Simulation summary

According to PBE0-D3(BJ) on r2SCAN+rVV10 geometries, the reaction P=O + HF → P(F)-OH of one molecule with one P=O bond in phosphosilicate glass (PSG) with P:Si = 1:8 (Si32P4O74 model) (one reaction site chosen for a low transition state: 1.45 Å double bond, attacked P 4-fold coordinated by O, doubly bonded O coordinated to 1 P) (remark: the same calculation in r2SCAN+rVV10 missed its lab check on reaction energies; the glass is a bond-switching model) has a reaction energy (from the free gas and the empty glass, negative if favourable) of -0.09 eV. At the transition-state theory on rev-vdW-DF2//r2SCAN+rVV10 level, the reaction O-SiMe3* + H2O2 → O-SiMe2(OMe)* + H2O (oxidant's insertion; following O-H* + SiMe3(NMe2) → O-SiMe3* + HNMe2; the grafted Si is bonded to one O of the surface) on α-cristobalite SiO2(101) with 4.9 single silanols per nm² (1.63 nm² cell) (remark: not checked against measurements) shows a log10 of the rate of crossing the barrier in s⁻¹ (from the gas at 1 Torr, per free site, 100 °C) of -6.3, a log10 of the rate of crossing the barrier in s⁻¹ (from the gas at 1 Torr, per free site, 200 °C) of -4.9, a log10 of the rate of crossing the barrier in s⁻¹ (from the gas at 1 Torr, per free site, 300 °C) of -4.0, a log10 of the rate of crossing the barrier in s⁻¹ (from the gas at 1 Torr, per free site, 400 °C) of -3.4, a log10 of the rate constant of crossing the barrier in s⁻¹ (from the adsorbed state, 100 °C) of -3.3 and a log10 of the rate constant of crossing the barrier in s⁻¹ (from the adsorbed state, 200 °C) of -0.2. At the LAK with a full core hole on r2SCAN geometries level, an O atom (neighbours Ga at 1.88 Å (which has 4 O), Zn at 2.00 Å (3 O), Zn at 2.10 Å (4 O), In at 2.18 Å (5 O); 2.97 Å from the defect) at an O vacancy (charge +2; the missing O was bonded to 1 In, 1 Ga and 2 Zn; nearest metals Zn at 2.2 Å, In at 2.5 Å, Ga at 2.7 Å, Zn at 3.0 Å and In at 3.5 Å) in a-InGaZnO4 obtained at a quenching rate of 3 K ps⁻¹ (1 eV line broadening, absolute energy scale set by the measured peak of ZnO) (remark: such values missed their lab check; a learned potential made the glass; includes a lasting rearrangement of the glass) shows an onset of the O K-edge absorption (where the cross-section reaches 0.25 Mb) of 532.30 eV, a centroid of the O K-edge absorption (over 528 to 548 eV) of 538.30 eV, a peak energy of the O K-edge absorption (1st of 5 peaks) of 533.4 eV, a peak energy of the O K-edge absorption (2nd of 5 peaks) of 535.5 eV, a peak energy of the O K-edge absorption (3rd of 5 peaks) of 537.5 eV and a peak energy of the O K-edge absorption (4th of 5 peaks) of 541.2 eV. According to ωB97M-V//r2SCAN+rVV10, the reaction O-Hf(NMe2)3* + H2O → O-Hf(NMe2)2(OH)* + HNMe2 (co-reactant's ligand exchange; following O-H* + Hf(NMe2)4 → O-Hf(NMe2)3* + HNMe2; the grafted Hf is bonded to one O and two OH of the surface) on hydroxylated hexagonal La2O3(0001) at a coverage of 10.0 OH per nm² (1.20 nm² simulation cell) (remark: r2SCAN+rVV10 missed its lab check on barriers; a higher saddle may lie on the way; the saddle covers only a later part of the step) has an activation barrier (from the start of the path) of 0.48 eV, a transition-state energy (relative to the separated reactants) of -0.72 eV, a reverse barrier (from the adsorbed products) of 0.05 eV and an overall barrier (largest rise from any state to a later one, desorption included) of 0.53 eV. At the r2SCAN+rVV10//rev-vdW-DF2 level, the reaction CF2O* → CFO* + F* on Ru(0001) (remark: not checked against measurements) shows a reaction energy (each species adsorbed separately) of -0.98 eV. At the scalar-relativistic Hartree-Fock level, the Br–Tl pair (neutral atoms, isolated) (lowest-lying state found, measured from the free-atom dissociation limit) (remark: not checked against measurements; lacks spin-orbit coupling, which matters here) shows an interaction energy (1.1 Å apart) of 158.7 eV, an interaction energy (1.2 Å apart) of 103.2 eV, an interaction energy (1.3 Å apart) of 68.08 eV, an interaction energy (1.4 Å apart) of 45.13 eV, an interaction energy (1.5 Å apart) of 29.76 eV and an interaction energy (1.6 Å apart) of 19.30 eV. According to r²SCAN, an O atom (bonded to 1 Ga and 3 Zn at 1.89 to 2.06 Å) in a-GaZnO (Ga:Zn = 1:5) (quenched sample no. 2, free of defects) (remark: such values missed their lab check; a learned potential made the glass) has a quadrupole coupling C_Q of ¹⁷O of 2.19 MHz and a field-gradient asymmetry η of 0.70. According to r²SCAN, a Ga atom (bonded to 4 O; 3.44 Å from the defect) at interstitial H (charge -1; as a hydroxyl; nearest metals In at 2.6 Å, In at 2.7 Å, Ga at 2.8 Å, In at 2.8 Å and In at 3.0 Å) in amorphous In-Ga oxide (In:Ga = 1:1) (remark: such values missed their lab check; a learned potential made the glass; the structure isn't a minimum in HSE06; metals trap two of the electrons, and in HSE06 such forms are almost never as stable as charge +1; includes a lasting rearrangement of the glass) has a quadrupole coupling C_Q of ⁷¹Ga of 19.9 MHz and a field-gradient asymmetry η of 0.68. According to r²SCAN, an ordered substitutional alloy with Ge occupying 1/2 of the Si sites in Si (Fd-3m) (F-43m SiGe cell, zero net charge, [111] tensile loading, transverse and shear stresses relaxed) has a true tensile stress (at 1% tensile strain) of 1.73 GPa, a true tensile stress (at 2.5% tensile strain) of 4.26 GPa, a true tensile stress (at 5% tensile strain) of 8.16 GPa, a true tensile stress (at 7.5% tensile strain) of 11.5 GPa, a true tensile stress (at 10% tensile strain) of 14.2 GPa and a true tensile stress (at 12.5% tensile strain) of 16.2 GPa. According to HSE06 on r2SCAN geometries, a Zn atom (bonded to 4 O at 1.99 to 2.09 Å) in a-InZnO (In:Zn = 1:5) (quenched sample no. 1, free of defects) (remark: such values missed their lab check; a learned potential made the glass) has a quadrupole coupling C_Q of ⁶⁷Zn of 28.8 MHz. According to r2SCAN+rVV10, HI adsorbed on the bare (111) facet of Ir (molecular adsorption, coverage 0.98 nm⁻²) (remark: at best metastable, as a reacted form is lower in r2SCAN+rVV10) has a net Bader charge on the adsorbate of 0.25 e and a work function change on adsorption of -0.86 eV. According to HSE06, Nb4N5 (I4/m) (r2SCAN structure) has a product ρλ of resistivity and mean free path (constant mean free path, along a) of 40.7 ×10⁻¹⁶ Ω m², a product ρλ of resistivity and mean free path (constant mean free path, along c) of 7.22 ×10⁻¹⁶ Ω m² and a product ρλ of resistivity and mean free path (constant mean free path, from the conductivity's mean over directions) of 16.0 ×10⁻¹⁶ Ω m². According to B3LYP-D4/C-PCM, the aqueous oxidation of the Si-H bond of SiH3-H by HO2⁻ (3 further explicit waters, etchant at 1 mol/L, multistep oxidation) (remark: this method missed its lab check) has a Gibbs energy rise at 25 °C (between the two points that set ωB97M-V's barrier) of 80.7 kJ/mol. At the HSE06 on r2SCAN+rVV10 geometries level, the 180° (010) wall between ferroelectric domains of Pca21 orthorhombic Hf0.5Zr0.5O2 (with the tetragonal pattern kept and the polar layers shifted by half a cell, cations ordered in planes that alternate along c, at -1% biaxial strain across the polar axis) (remark: not checked against measurements) shows a wall energy of 319.3 mJ/m² and a barrier for the whole wall to move one step (with oxygen staying in its cation tetrahedron) of 86.5 mJ/m². At the LAK + Boltzmann transport with a constant mean free path level, Y5Ge3 (P63/mcm) (r2SCAN-relaxed structure) (remark: the same calculation in r2SCAN missed its lab check) shows an ordinary weak-field Hall coefficient at 295 K (negative if electron-like) (field along a) of -10.7 ×10⁻¹⁰ m³/C, an ordinary weak-field Hall coefficient at 295 K (negative if electron-like) (field along c) of -21.7 ×10⁻¹⁰ m³/C and an ordinary weak-field Hall coefficient at 295 K (negative if electron-like) (averaged over directions) of -14.4 ×10⁻¹⁰ m³/C. According to HSE06, Be_i diffusion in HfO2 (Pca21) (path: the lowest for long-range travel along one line, charge +2) (remark: not checked against measurements) has a lowest principal value of the saddle's elastic dipole less the ground state's orientation average (positive if it expands the crystal) of -6.7 eV, a middle principal value of the saddle's elastic dipole less the ground state's orientation average (positive if it expands the crystal) of -0.9 eV and a highest principal value of the saddle's elastic dipole less the ground state's orientation average (positive if it expands the crystal) of 6.1 eV.